Relaxed structures from a DFT study of the etch step (*N)2SiF2 + HF(g) + H2O(g) → (*N)SiF3 + *NH + H2O(g) (HF breaking the Si-N back bond, with H2O as the proton's relay; once the site has reacted with 1 HF; the site also has a dative bond to *NH2) on β-Si3N4(0001) with 6.0 OH and 6.0 NH per nm²

They can include metastable forms, forms that only their symmetry keeps from distorting, and reference structures, such as a clean host or a free molecule. Many lattices were held, and may come from another functional. Learned potentials proposed many of the starting structures, and made any amorphous part.

A slab (3 F, 39 H, 60 N, 9 O and 45 Si atoms), relaxed in r2SCAN+rVV10 with the first 60 atoms held:
156
Lattice="13.1581 0 0 -6.5791 11.3953 0 0 0 27.5" pbc="T T F"
H 10.907 0.976 6
H 6.859 1.361 6
H 1.971 1.461 6
H 4.328 4.775 6
H 0.28 5.159 6
H 8.55 5.26 6
H -2.251 8.573 6
H 6.859 8.958 6
H 1.971 9.058 6
H 4.546 1.866 6.36
H -0.657 2.727 6.36
H 9.269 3.005 6.359
H -2.033 5.664 6.36
H 5.922 6.525 6.36
H 2.689 6.803 6.359
H 4.546 9.463 6.36
H -0.657 10.323 6.36
H -3.89 10.602 6.359
N 8.772 0 7.197
Si 10.487 0.212 7.197
Si 7.731 1.379 7.197
Si 1.52 2.207 7.197
N -0.203 2.392 7.197
N 4.609 2.426 7.197
N 8.752 2.779 7.197
N 2.193 3.798 7.197
Si 3.908 4.011 7.197
Si 1.152 5.177 7.197
Si 8.099 6.006 7.197
N -1.97 6.225 7.197
N 6.376 6.191 7.197
N 2.173 6.577 7.197
N -4.386 7.597 7.197
Si -2.672 7.809 7.197
Si 7.731 8.975 7.197
Si 1.52 9.804 7.197
N -0.203 9.989 7.197
N 4.609 10.023 7.197
N -4.406 10.375 7.197
N 4.386 0 8.649
N 10.985 1.02 8.649
N 1.97 1.372 8.649
N 6.783 1.406 8.649
Si 5.059 1.591 8.649
Si -1.152 2.42 8.649
Si 9.251 3.586 8.649
N -2.193 3.799 8.649
N 4.406 4.818 8.649
N 0.203 5.205 8.649
N 8.549 5.171 8.649
Si -1.52 5.389 8.649
Si 5.427 6.218 8.649
Si 2.672 7.384 8.649
N 4.386 7.597 8.649
N -2.173 8.617 8.649
N 1.97 8.969 8.649
N 6.782 9.003 8.649
Si 5.059 9.188 8.649
Si -1.152 10.017 8.649
Si -3.908 11.183 8.649
Si 10.497 0.185 10.089
Si 7.75 1.368 10.091
Si 1.505 2.186 10.14
N -0.22 2.404 10.09
N 4.623 2.423 10.09
N 8.764 2.78 10.092
Si 3.908 4.001 10.096
Si 1.164 5.178 10.091
Si 8.09 6.018 10.099
N -1.946 6.221 10.098
N 6.359 6.189 10.095
N 2.172 6.586 10.097
N -4.382 7.606 10.106
Si -2.665 7.806 10.102
Si 7.74 8.994 10.1
Si 1.497 9.798 10.099
N -0.224 9.989 10.1
N 4.623 10.004 10.099
N -4.401 10.403 10.108
N 2.208 11.377 10.108
N 2.188 3.784 10.164
N 11.004 0.992 11.549
N 6.82 1.334 11.528
Si 5.117 1.588 11.534
Si -1.216 2.427 11.486
N 4.334 4.861 11.527
N 8.552 5.199 11.54
N 6.793 8.996 11.54
N 4.385 0.016 11.643
N 1.907 1.377 11.622
Si 9.215 3.613 11.552
N 10.949 3.813 11.623
N 0.222 5.172 11.554
Si -1.518 5.393 11.557
Si 5.414 6.223 11.554
Si 2.666 7.403 11.554
N -2.16 8.593 11.555
N 1.918 8.957 11.554
Si 5.087 9.182 11.563
Si -1.176 10.015 11.566
Si -3.917 11.201 11.592
N 4.374 7.607 11.652
N -0.207 2.436 12.941
N 4.777 2.569 12.867
N 8.746 2.714 12.907
N 6.416 6.199 12.918
N -4.457 10.313 12.945
Si 10.431 0.212 12.988
Si 7.719 1.371 13.022
Si 4.029 4.049 13.009
Si 1.14 5.172 13.006
Si 8.098 5.994 13.028
N -2.007 6.237 12.975
N 2.19 6.504 12.961
Si -2.7 7.828 13.027
Si 7.72 8.923 13.019
Si 1.514 9.805 13.017
N -0.186 10.014 12.982
N 4.555 10.046 12.953
N 8.773 7.576 13.123
N 2.174 11.379 13.132
Si 1.634 2.013 13.26
N 2.216 3.757 13.362
H -0.391 3.297 13.474
H -0.672 1.765 13.581
H -2.493 5.615 13.625
H 2.949 6.457 13.643
H 4.125 9.412 13.627
H 4.832 2.035 13.727
H -0.503 10.715 13.654
H 9.067 3.124 13.778
H 5.971 6.555 13.757
H -3.915 10.498 13.783
F 2.943 1.246 13.901
H -0.599 5.71 14.204
O 11.022 1.09 14.253
O 0.152 5.089 14.297
O 8.564 5.149 14.332
H 1.816 8.051 14.321
O -2.22 8.647 14.347
O 6.756 8.895 14.335
H -1.314 8.982 14.259
O 2.05 8.989 14.331
H 6.089 9.595 14.309
O 6.81 1.395 14.363
H 2.266 3.827 14.438
O 4.419 4.829 14.366
H 6.662 2.324 14.726
H 5.34 4.5 14.718
H 7.811 4.61 14.732
F 0.974 1.745 14.772
H 10.706 0.875 15.135
F 6.535 3.824 15.142
O 2.442 3.726 16.092
H 3.396 3.83 16.203
H 2.23 2.809 16.305

A slab (3 F, 39 H, 60 N, 9 O and 45 Si atoms), relaxed in r2SCAN+rVV10 with the first 60 atoms held:
156
Lattice="13.1581 0 0 -6.5791 11.3953 0 0 0 27.5" pbc="T T F"
H 10.907 0.976 6
H 6.859 1.361 6
H 1.971 1.461 6
H 4.328 4.775 6
H 0.28 5.159 6
H 8.55 5.26 6
H -2.251 8.573 6
H 6.859 8.958 6
H 1.971 9.058 6
H 4.546 1.866 6.36
H -0.657 2.727 6.36
H 9.269 3.005 6.359
H -2.033 5.664 6.36
H 5.922 6.525 6.36
H 2.689 6.803 6.359
H 4.546 9.463 6.36
H -0.657 10.323 6.36
H -3.89 10.602 6.359
N 8.772 0 7.197
Si 10.487 0.212 7.197
Si 7.731 1.379 7.197
Si 1.52 2.207 7.197
N -0.203 2.392 7.197
N 4.609 2.426 7.197
N 8.752 2.779 7.197
N 2.193 3.798 7.197
Si 3.908 4.011 7.197
Si 1.152 5.177 7.197
Si 8.099 6.006 7.197
N -1.97 6.225 7.197
N 6.376 6.191 7.197
N 2.173 6.577 7.197
N -4.386 7.597 7.197
Si -2.672 7.809 7.197
Si 7.731 8.975 7.197
Si 1.52 9.804 7.197
N -0.203 9.989 7.197
N 4.609 10.023 7.197
N -4.406 10.375 7.197
N 4.386 0 8.649
N 10.985 1.02 8.649
N 1.97 1.372 8.649
N 6.783 1.406 8.649
Si 5.059 1.591 8.649
Si -1.152 2.42 8.649
Si 9.251 3.586 8.649
N -2.193 3.799 8.649
N 4.406 4.818 8.649
N 0.203 5.205 8.649
N 8.549 5.171 8.649
Si -1.52 5.389 8.649
Si 5.427 6.218 8.649
Si 2.672 7.384 8.649
N 4.386 7.597 8.649
N -2.173 8.617 8.649
N 1.97 8.969 8.649
N 6.782 9.003 8.649
Si 5.059 9.188 8.649
Si -1.152 10.017 8.649
Si -3.908 11.183 8.649
Si 10.497 0.184 10.089
Si 7.75 1.367 10.092
Si 1.506 2.186 10.141
N -0.219 2.403 10.09
N 4.622 2.422 10.091
N 8.765 2.78 10.092
Si 3.908 4.001 10.096
Si 1.164 5.178 10.09
Si 8.09 6.018 10.099
N -1.946 6.22 10.098
N 6.359 6.189 10.095
N 2.171 6.587 10.097
N -4.382 7.606 10.105
Si -2.665 7.806 10.102
Si 7.741 8.995 10.1
Si 1.496 9.798 10.099
N -0.224 9.989 10.1
N 4.623 10.004 10.099
N -4.402 10.405 10.108
N 2.208 11.377 10.108
N 2.188 3.785 10.163
N 11.003 0.99 11.549
N 6.819 1.335 11.528
Si 5.115 1.586 11.534
Si -1.215 2.424 11.487
N 4.336 4.86 11.527
N 8.554 5.198 11.539
N 6.793 8.995 11.539
N 4.384 0.015 11.643
N 1.908 1.381 11.624
Si 9.216 3.612 11.552
N 10.95 3.811 11.624
N 0.221 5.172 11.553
Si -1.518 5.391 11.557
Si 5.414 6.223 11.553
Si 2.665 7.403 11.554
N -2.159 8.592 11.555
N 1.918 8.957 11.554
Si 5.086 9.181 11.562
Si -1.177 10.014 11.566
Si -3.919 11.203 11.593
N 4.374 7.607 11.652
N -0.206 2.429 12.943
N 4.77 2.565 12.869
N 8.745 2.713 12.907
N 6.417 6.197 12.917
N -4.459 10.31 12.944
Si 10.43 0.211 12.988
Si 7.718 1.371 13.022
Si 4.03 4.049 13.008
Si 1.139 5.174 13.004
Si 8.099 5.993 13.028
N -2.008 6.236 12.975
N 2.188 6.507 12.961
Si -2.7 7.827 13.026
Si 7.719 8.921 13.018
Si 1.513 9.805 13.017
N -0.187 10.014 12.982
N 4.554 10.045 12.952
N 8.773 7.575 13.123
N 2.173 11.378 13.133
Si 1.636 2.023 13.265
N 2.219 3.764 13.359
H -0.393 3.289 13.479
H -0.669 1.757 13.583
H -2.495 5.614 13.623
H 2.946 6.459 13.644
H 4.125 9.411 13.626
H 4.822 2.03 13.728
H -0.504 10.716 13.654
H 9.062 3.127 13.778
H 5.973 6.555 13.757
H -3.909 10.488 13.779
F 2.932 1.236 13.903
H -0.605 5.707 14.197
O 11.023 1.086 14.254
O 0.148 5.088 14.293
O 8.566 5.149 14.331
H 1.812 8.051 14.326
O -2.22 8.645 14.347
O 6.755 8.891 14.334
H -1.314 8.983 14.258
O 2.048 8.989 14.332
H 6.087 9.591 14.309
O 6.809 1.395 14.363
H 2.262 3.849 14.437
O 4.426 4.825 14.367
H 6.66 2.323 14.726
H 5.349 4.495 14.715
H 7.813 4.61 14.732
F 0.986 1.803 14.791
H 10.69 0.887 15.134
F 6.54 3.824 15.143
O 2.412 3.869 16.083
H 3.369 3.955 16.18
H 2.176 2.976 16.363

A slab (3 F, 39 H, 60 N, 9 O and 45 Si atoms), relaxed in r2SCAN+rVV10 with the first 60 atoms held:
156
Lattice="13.1581 0 0 -6.5791 11.3953 0 0 0 27.5" pbc="T T F"
H 10.907 0.976 6
H 6.859 1.361 6
H 1.971 1.461 6
H 4.328 4.775 6
H 0.28 5.159 6
H 8.55 5.26 6
H -2.251 8.573 6
H 6.859 8.958 6
H 1.971 9.058 6
H 4.546 1.866 6.36
H -0.657 2.727 6.36
H 9.269 3.005 6.359
H -2.033 5.664 6.36
H 5.922 6.525 6.36
H 2.689 6.803 6.359
H 4.546 9.463 6.36
H -0.657 10.323 6.36
H -3.89 10.602 6.359
N 8.772 0 7.197
Si 10.487 0.212 7.197
Si 7.731 1.379 7.197
Si 1.52 2.207 7.197
N -0.203 2.392 7.197
N 4.609 2.426 7.197
N 8.752 2.779 7.197
N 2.193 3.798 7.197
Si 3.908 4.011 7.197
Si 1.152 5.177 7.197
Si 8.099 6.006 7.197
N -1.97 6.225 7.197
N 6.376 6.191 7.197
N 2.173 6.577 7.197
N -4.386 7.597 7.197
Si -2.672 7.809 7.197
Si 7.731 8.975 7.197
Si 1.52 9.804 7.197
N -0.203 9.989 7.197
N 4.609 10.023 7.197
N -4.406 10.375 7.197
N 4.386 0 8.649
N 10.985 1.02 8.649
N 1.97 1.372 8.649
N 6.783 1.406 8.649
Si 5.059 1.591 8.649
Si -1.152 2.42 8.649
Si 9.251 3.586 8.649
N -2.193 3.799 8.649
N 4.406 4.818 8.649
N 0.203 5.205 8.649
N 8.549 5.171 8.649
Si -1.52 5.389 8.649
Si 5.427 6.218 8.649
Si 2.672 7.384 8.649
N 4.386 7.597 8.649
N -2.173 8.617 8.649
N 1.97 8.969 8.649
N 6.782 9.003 8.649
Si 5.059 9.188 8.649
Si -1.152 10.017 8.649
Si -3.908 11.183 8.649
Si 10.503 0.18 10.087
Si 7.757 1.371 10.081
Si 1.518 2.196 10.142
N -0.215 2.398 10.087
N 4.626 2.428 10.076
N 8.769 2.781 10.091
Si 1.167 5.171 10.086
Si 8.074 6.016 10.092
N -1.953 6.216 10.096
N 6.348 6.178 10.104
N 2.164 6.588 10.09
N -4.386 7.603 10.112
Si -2.668 7.805 10.101
Si 7.74 8.997 10.102
Si 1.501 9.803 10.092
N -0.219 10 10.096
N 4.626 10.001 10.104
N -4.401 10.408 10.112
N 2.213 11.383 10.106
N 2.197 3.79 10.167
Si 3.925 4.016 10.152
N 6.829 1.368 11.521
Si 5.117 1.61 11.513
Si -1.201 2.421 11.484
Si 9.223 3.609 11.544
N 0.207 5.138 11.534
N 8.562 5.188 11.524
Si -1.519 5.386 11.549
Si 2.652 7.398 11.547
N -2.155 8.604 11.545
N 1.937 8.973 11.54
N 6.795 8.994 11.544
N 4.392 0.032 11.642
N 11.007 0.988 11.553
N 1.916 1.393 11.63
N 10.948 3.798 11.642
N 4.351 4.809 11.626
Si 5.398 6.178 11.581
Si 5.085 9.154 11.561
Si -1.174 10.027 11.557
Si -3.914 11.215 11.593
N 4.368 7.587 11.654
N -0.2 2.431 12.941
N 4.786 2.559 12.86
N 8.745 2.727 12.944
N 6.472 6.2 12.904
N 2.092 6.559 12.943
N -4.451 10.313 12.94
Si 10.448 0.183 12.978
Si 7.724 1.352 12.998
Si 1.124 5.179 12.988
Si 8.142 6.02 12.994
N -2 6.246 12.959
Si -2.673 7.842 13.021
Si 7.727 8.926 13.017
Si 1.518 9.799 13.005
N -0.177 10.021 12.966
N 4.563 10.021 12.966
N -4.358 7.591 13.138
N 2.186 11.379 13.133
Si 1.644 2.036 13.275
Si 4.078 4.05 13.284
N 2.208 3.778 13.427
H -0.391 3.292 13.474
H -0.652 1.751 13.574
H 4.591 1.918 13.619
H 9.5 2.686 13.627
H -2.506 5.634 13.604
H 2.912 6.414 13.559
H 4.089 9.386 13.61
H -0.495 10.714 13.645
H 6.024 6.55 13.741
H -3.915 10.501 13.781
F 2.92 1.21 13.907
O 4.226 5.539 14.088
O 10.993 1.105 14.245
H -0.635 5.699 14.159
H 1.876 8.029 14.237
H 8.411 4.252 14.252
O 0.105 5.066 14.263
O 8.677 5.183 14.299
O -2.188 8.65 14.346
O 6.767 8.89 14.336
H -1.278 8.975 14.265
O 2.054 8.983 14.315
H 6.053 9.541 14.271
O 6.825 1.299 14.364
H 6.233 2.048 14.518
H 2.125 3.882 14.485
F 0.975 1.788 14.793
F 4.31 3.413 14.968
H 4.315 5.373 15.033
H 10.799 0.775 15.128
H 2.958 3.517 16.227
O 2.133 4.029 16.24
H 1.439 3.399 16.46

A slab (3 F, 39 H, 60 N, 9 O and 45 Si atoms), relaxed in r2SCAN+rVV10 with the first 60 atoms held:
156
Lattice="13.1581 0 0 -6.5791 11.3953 0 0 0 27.5" pbc="T T F"
H 10.907 0.976 6
H 6.859 1.361 6
H 1.971 1.461 6
H 4.328 4.775 6
H 0.28 5.159 6
H 8.55 5.26 6
H -2.251 8.573 6
H 6.859 8.958 6
H 1.971 9.058 6
H 4.546 1.866 6.36
H -0.657 2.727 6.36
H 9.269 3.005 6.359
H -2.033 5.664 6.36
H 5.922 6.525 6.36
H 2.689 6.803 6.359
H 4.546 9.463 6.36
H -0.657 10.323 6.36
H -3.89 10.602 6.359
N 8.772 0 7.197
Si 10.487 0.212 7.197
Si 7.731 1.379 7.197
Si 1.52 2.207 7.197
N -0.203 2.392 7.197
N 4.609 2.426 7.197
N 8.752 2.779 7.197
N 2.193 3.798 7.197
Si 3.908 4.011 7.197
Si 1.152 5.177 7.197
Si 8.099 6.006 7.197
N -1.97 6.225 7.197
N 6.376 6.191 7.197
N 2.173 6.577 7.197
N -4.386 7.597 7.197
Si -2.672 7.809 7.197
Si 7.731 8.975 7.197
Si 1.52 9.804 7.197
N -0.203 9.989 7.197
N 4.609 10.023 7.197
N -4.406 10.375 7.197
N 4.386 0 8.649
N 10.985 1.02 8.649
N 1.97 1.372 8.649
N 6.783 1.406 8.649
Si 5.059 1.591 8.649
Si -1.152 2.42 8.649
Si 9.251 3.586 8.649
N -2.193 3.799 8.649
N 4.406 4.818 8.649
N 0.203 5.205 8.649
N 8.549 5.171 8.649
Si -1.52 5.389 8.649
Si 5.427 6.218 8.649
Si 2.672 7.384 8.649
N 4.386 7.597 8.649
N -2.173 8.617 8.649
N 1.97 8.969 8.649
N 6.782 9.003 8.649
Si 5.059 9.188 8.649
Si -1.152 10.017 8.649
Si -3.908 11.183 8.649
N 8.79 0 10.118
Si 10.506 0.184 10.098
Si 7.748 1.382 10.088
Si 1.522 2.204 10.12
N -0.22 2.404 10.115
N 4.616 2.419 10.082
N 8.762 2.788 10.091
Si 1.163 5.181 10.086
Si 8.064 6.012 10.095
N -1.968 6.216 10.084
N 6.338 6.168 10.114
N 2.17 6.589 10.089
N 8.768 7.596 10.114
Si -2.672 7.803 10.095
Si 7.738 8.985 10.101
Si 1.51 9.809 10.091
N -0.209 10.001 10.088
N 4.633 10.004 10.111
N -4.378 10.373 10.083
N 2.19 3.793 10.16
Si 3.923 4.011 10.153
N 6.814 1.412 11.532
Si 5.095 1.606 11.53
Si -1.239 2.447 11.501
Si 9.201 3.62 11.547
N 0.191 5.177 11.525
N 8.547 5.196 11.532
Si -1.531 5.405 11.54
Si 2.668 7.409 11.54
N -2.126 8.581 11.538
N 1.945 8.979 11.537
Si -1.153 10.006 11.549
Si -3.865 11.16 11.54
N 4.418 0.014 11.615
N 11.003 1.002 11.571
N 1.933 1.334 11.562
N 10.923 3.821 11.63
N 4.352 4.759 11.642
Si 5.386 6.145 11.605
N 6.819 9.027 11.56
Si 5.101 9.157 11.577
N 4.383 7.582 11.652
N 4.614 2.447 12.92
N 8.736 2.733 12.944
N 6.467 6.206 12.921
N 2.115 6.575 12.936
N -4.258 10.232 12.893
Si 10.45 0.185 12.995
Si 7.72 1.356 13.003
Si 1.124 5.21 12.969
Si 8.133 6.024 13.007
N -2 6.244 12.962
Si -2.669 7.841 13.02
Si 7.773 8.955 13.024
Si 1.531 9.799 13.007
N -0.166 10.018 12.961
N 4.549 10.023 12.966
Si 1.3 1.748 13.1
N -0.313 2.581 13.061
N 2.181 11.385 13.146
N -4.352 7.586 13.151
N 2.089 3.752 13.308
Si 3.931 3.983 13.309
F 0.355 0.414 13.417
H -0.363 3.54 13.423
H 2.953 6.38 13.521
H 4.304 1.79 13.631
H 9.482 2.711 13.635
H -2.515 5.631 13.598
H 4.128 9.385 13.64
H -0.478 10.725 13.628
H -0.9 2.031 13.722
H -3.677 10.377 13.712
H 5.997 6.484 13.774
O 4.218 5.46 14.063
H -0.621 5.78 14.159
H 1.915 8.008 14.183
H -1.244 8.965 14.233
O 10.928 1.135 14.277
O 6.784 1.316 14.342
H 6.085 1.989 14.346
H 1.993 3.697 14.331
H 8.368 4.268 14.297
O 0.121 5.148 14.271
O 8.677 5.185 14.309
O -2.152 8.638 14.343
O 2.05 8.967 14.314
H 6.213 9.742 14.311
F 2.2 1.474 14.393
O 6.833 9 14.351
F 3.947 3.339 14.991
H 4.308 5.43 15.041
H 10.654 0.836 15.15
H 4.265 4.294 16.52
O 4.526 5.198 16.766
H 3.857 5.514 17.38

A slab (3 F, 39 H, 60 N, 9 O and 45 Si atoms), relaxed in r2SCAN+rVV10 with the first 60 atoms held:
156
Lattice="13.1581 0 0 -6.5791 11.3953 0 0 0 27.5" pbc="T T F"
H 10.907 0.976 6
H 6.859 1.361 6
H 1.971 1.461 6
H 4.328 4.775 6
H 0.28 5.159 6
H 8.55 5.26 6
H -2.251 8.573 6
H 6.859 8.958 6
H 1.971 9.058 6
H 4.546 1.866 6.36
H -0.657 2.727 6.36
H 9.269 3.005 6.359
H -2.033 5.664 6.36
H 5.922 6.525 6.36
H 2.689 6.803 6.359
H 4.546 9.463 6.36
H -0.657 10.323 6.36
H -3.89 10.602 6.359
N 8.772 0 7.197
Si 10.487 0.212 7.197
Si 7.731 1.379 7.197
Si 1.52 2.207 7.197
N -0.203 2.392 7.197
N 4.609 2.426 7.197
N 8.752 2.779 7.197
N 2.193 3.798 7.197
Si 3.908 4.011 7.197
Si 1.152 5.177 7.197
Si 8.099 6.006 7.197
N -1.97 6.225 7.197
N 6.376 6.191 7.197
N 2.173 6.577 7.197
N -4.386 7.597 7.197
Si -2.672 7.809 7.197
Si 7.731 8.975 7.197
Si 1.52 9.804 7.197
N -0.203 9.989 7.197
N 4.609 10.023 7.197
N -4.406 10.375 7.197
N 4.386 0 8.649
N 10.985 1.02 8.649
N 1.97 1.372 8.649
N 6.783 1.406 8.649
Si 5.059 1.591 8.649
Si -1.152 2.42 8.649
Si 9.251 3.586 8.649
N -2.193 3.799 8.649
N 4.406 4.818 8.649
N 0.203 5.205 8.649
N 8.549 5.171 8.649
Si -1.52 5.389 8.649
Si 5.427 6.218 8.649
Si 2.672 7.384 8.649
N 4.386 7.597 8.649
N -2.173 8.617 8.649
N 1.97 8.969 8.649
N 6.782 9.003 8.649
Si 5.059 9.188 8.649
Si -1.152 10.017 8.649
Si -3.908 11.183 8.649
N 8.785 0.007 10.116
Si 10.5 0.186 10.094
Si 7.745 1.391 10.09
Si 1.512 2.204 10.122
N -0.226 2.406 10.116
N 4.601 2.414 10.084
N 8.768 2.794 10.098
Si 1.163 5.184 10.099
Si 8.067 6.01 10.092
N -1.963 6.216 10.09
N 6.345 6.176 10.106
N 2.174 6.591 10.093
N 8.768 7.593 10.115
Si -2.673 7.802 10.094
Si 7.735 8.974 10.099
Si 1.511 9.814 10.088
N -0.207 10.002 10.085
N 4.63 10.009 10.106
N -4.353 10.339 10.069
N 2.186 3.785 10.161
Si 3.919 4.017 10.161
N 1.868 1.242 11.541
N 6.807 1.426 11.532
Si 5.089 1.623 11.539
Si -1.246 2.443 11.497
N 0.209 5.215 11.546
N 8.565 5.209 11.53
Si 2.673 7.424 11.541
N -2.138 8.598 11.537
N 1.941 8.992 11.534
Si -1.143 10.01 11.543
Si -3.835 11.12 11.512
N 4.425 0.015 11.616
N 10.992 1 11.569
Si 9.21 3.631 11.554
N 4.361 4.773 11.638
Si -1.508 5.411 11.552
Si 5.391 6.151 11.594
N 4.389 7.588 11.633
N 6.815 9.056 11.56
Si 5.091 9.161 11.572
N 10.939 3.824 11.656
N 4.594 2.457 12.925
N 8.727 2.751 12.949
N 6.482 6.24 12.895
N -4.309 10.311 12.934
Si 10.428 0.183 12.994
Si 1.098 1.299 13.035
Si 7.708 1.377 13.006
N -0.273 2.453 13.037
Si 1.157 5.259 13.007
Si 8.141 6.052 12.995
N -2.007 6.251 12.966
N 2.138 6.641 12.966
Si -2.658 7.844 13.017
Si 7.755 8.965 13.031
Si 1.522 9.811 13.006
N -0.174 10.026 12.961
N 4.495 10.002 12.961
N 8.741 0.006 13.145
N -4.343 7.621 13.138
F 0.062 0.113 13.305
N 2.152 3.903 13.298
Si 3.91 4.007 13.331
H -0.103 3.407 13.371
H 2.981 6.413 13.528
H 4.251 1.801 13.622
H -2.524 5.637 13.6
H 4.01 9.363 13.591
H -0.481 10.744 13.618
H -0.941 2.057 13.735
H 9.462 2.74 13.651
H -3.596 10.3 13.66
H 5.991 6.432 13.76
O 4.326 5.446 14.099
H 1.949 3.586 14.245
H -0.653 5.745 14.153
H 1.933 8.029 14.168
H -1.252 8.993 14.233
O 10.91 1.132 14.279
O 6.764 1.334 14.337
H 6.046 1.99 14.319
H 8.342 4.318 14.32
O 0.114 5.149 14.275
O 8.677 5.225 14.307
O -2.167 8.678 14.329
O 2.039 8.993 14.32
H 6.076 9.584 14.282
F 1.911 1.393 14.381
O 6.81 8.957 14.351
F 3.891 3.296 15.003
H 10.551 0.883 15.136
H 4.365 5.399 15.078
H 4.236 4.193 16.477
O 4.535 5.059 16.813
H 3.868 5.342 17.444

A slab (3 F, 39 H, 60 N, 9 O and 45 Si atoms), relaxed in r2SCAN+rVV10 with the first 60 atoms held:
156
Lattice="13.1581 0 0 -6.5791 11.3953 0 0 0 27.5" pbc="T T F"
H 10.907 0.976 6
H 6.859 1.361 6
H 1.971 1.461 6
H 4.328 4.775 6
H 0.28 5.159 6
H 8.55 5.26 6
H -2.251 8.573 6
H 6.859 8.958 6
H 1.971 9.058 6
H 4.546 1.866 6.36
H -0.657 2.727 6.36
H 9.269 3.005 6.359
H -2.033 5.664 6.36
H 5.922 6.525 6.36
H 2.689 6.803 6.359
H 4.546 9.463 6.36
H -0.657 10.323 6.36
H -3.89 10.602 6.359
N 8.772 0 7.197
Si 10.487 0.212 7.197
Si 7.731 1.379 7.197
Si 1.52 2.207 7.197
N -0.203 2.392 7.197
N 4.609 2.426 7.197
N 8.752 2.779 7.197
N 2.193 3.798 7.197
Si 3.908 4.011 7.197
Si 1.152 5.177 7.197
Si 8.099 6.006 7.197
N -1.97 6.225 7.197
N 6.376 6.191 7.197
N 2.173 6.577 7.197
N -4.386 7.597 7.197
Si -2.672 7.809 7.197
Si 7.731 8.975 7.197
Si 1.52 9.804 7.197
N -0.203 9.989 7.197
N 4.609 10.023 7.197
N -4.406 10.375 7.197
N 4.386 0 8.649
N 10.985 1.02 8.649
N 1.97 1.372 8.649
N 6.783 1.406 8.649
Si 5.059 1.591 8.649
Si -1.152 2.42 8.649
Si 9.251 3.586 8.649
N -2.193 3.799 8.649
N 4.406 4.818 8.649
N 0.203 5.205 8.649
N 8.549 5.171 8.649
Si -1.52 5.389 8.649
Si 5.427 6.218 8.649
Si 2.672 7.384 8.649
N 4.386 7.597 8.649
N -2.173 8.617 8.649
N 1.97 8.969 8.649
N 6.782 9.003 8.649
Si 5.059 9.188 8.649
Si -1.152 10.017 8.649
Si -3.908 11.183 8.649
N -4.338 10.297 10.046
N 8.774 0.024 10.111
Si 10.491 0.199 10.096
Si 7.736 1.41 10.109
Si 1.5 2.185 10.127
N -0.223 2.416 10.099
N 4.6 2.416 10.086
N 8.77 2.808 10.108
Si 3.905 4.003 10.114
Si 1.156 5.191 10.12
Si 8.083 6.002 10.094
N -1.955 6.215 10.104
N 6.355 6.183 10.101
N 2.182 6.592 10.102
N 8.763 7.585 10.109
Si -2.676 7.803 10.105
Si 7.729 8.96 10.095
Si 1.513 9.827 10.085
N -0.205 9.987 10.08
N 4.617 10.015 10.096
N 2.181 3.779 10.181
Si -3.809 11.115 11.447
N 1.845 1.178 11.501
Si 5.071 1.591 11.545
Si -1.196 2.42 11.517
N 8.568 5.217 11.542
Si 2.671 7.459 11.539
N 1.956 9.019 11.532
Si -1.129 9.99 11.547
N 11.009 0.999 11.56
N 6.789 1.468 11.555
Si 9.232 3.633 11.574
N 4.371 4.811 11.581
N 0.228 5.249 11.592
Si -1.503 5.412 11.582
Si 5.413 6.206 11.569
N 4.391 7.607 11.628
N -2.187 8.622 11.552
N 6.802 9.086 11.558
Si 5.071 9.196 11.573
N -2.148 11.383 11.562
N -2.185 3.809 11.688
H 0.657 3.107 12.829
N -0.042 2.343 12.884
N 4.44 2.395 12.897
N 6.448 6.233 12.91
N -0.16 10.03 12.926
Si 10.433 0.225 13.003
Si 1.129 0.877 13.039
Si 7.689 1.399 13.043
N 8.722 2.779 12.971
Si 3.899 3.997 13.04
Si 8.132 6.095 12.991
N -2.027 6.264 12.975
N 2.171 6.673 12.97
Si 7.723 9.01 13.039
Si 1.513 9.856 13.003
N 4.464 10.019 12.955
N -4.469 10.529 12.971
N 8.749 0.041 13.105
Si 1.141 5.332 13.083
N -4.364 7.685 13.091
Si -2.647 7.865 13.06
N 2.185 3.998 13.341
F 13.05 0.035 13.599
H 4.091 1.739 13.59
H 9.487 2.704 13.64
H -2.493 5.646 13.641
H 2.93 6.611 13.645
H 3.974 9.385 13.584
H -0.629 10.452 13.73
H -3.72 10.636 13.722
H -0.563 2.45 13.759
H 5.978 6.382 13.796
H 2.02 3.537 14.234
O 10.884 1.224 14.251
F 1.894 1.409 14.337
H 8.397 4.342 14.252
O 4.561 4.746 14.348
O 8.645 5.28 14.314
H -0.605 5.894 14.283
O 6.856 1.313 14.415
O 0.16 5.3 14.38
H 1.744 8.175 14.394
O -2.107 8.559 14.397
O 6.795 8.928 14.365
O 2.049 9.091 14.351
H 6.066 9.563 14.36
H -2.255 9.521 14.622
H 6.049 1.775 14.705
F -2.48 11.054 14.652
H 10.497 0.988 15.1
H 4.674 4.135 15.089
H 4.306 1.023 15.477
O 4.565 1.94 15.788
H 4.821 1.821 16.708
